With r2SCAN meta-GGA, we obtain for LiYbCu2P2 [P-3m1] a NN Cu–P separation of 2.33 Å, a NN Li–Cu separation of 2.52 Å and a NN Yb–P separation of 2.86 Å.
With HSE06 hybrid DFT, we obtain for the Si$_\text{Ga}$ defect in monoclinic Ga$_{2}$O$_{3}$ (Wyckoff 4i, at 0.09 0 0.29 in direct coordinates) a (0/+) charge transition level above the VBM of 4.18 eV and a (0/+) charge transition level below the CBM of 0.03 eV. Experimentally, Ga2O3 (β, C2/m) has a defect level below the conduction band of 28.5 meV (single crystal, for Si, donor, Si concentration 1.43e17 cm-3, temperature-dependent Hall effect) and a defect level below the conduction band of 30 meV (for Si, shallow donor, temperature-dependent Hall effect).